Calculated properties

ThGeTe4 [Cmc21] by HSE -> theoretical band gap 1.22 eV
InCrF6 [Imma] by r²SCAN+U -> net moment 0.00 μB per atom
Ba2SnTe3 [P-3m1] by r²SCAN+rVV10 -> density 5.45 g/cm³, energy above competing phases 55 meV/atom, cohesive energy 4.02 eV/atom
L21 Mn2VAl by GGA-PBEsol -> net moment 0.49 μB per atom [lab value: saturation moment per atom = 0.485 μB (L21, 5 K)]